When Fe3GaSi2 in P-3m1 is calculated with GGA-PBEsol, the total magnetic moment per atom is 0.00 μ_B/atom.
We ran r²SCAN on Co1 In1 Sc2 in P4/mmm (remark: the magnetic order is undecided) and found that its total magnetic moment per atom is 0.25 μ_B/atom.
When Ca1 Pd2 Sc1 in Fm-3m is calculated with r²SCAN, the total magnetic moment per atom is 0.00 μ_B/atom.
We ran r²SCAN on Ca1 Hf2 Ir3 in P-3m1 and found that its total magnetic moment per atom is 0.00 μ_B/atom.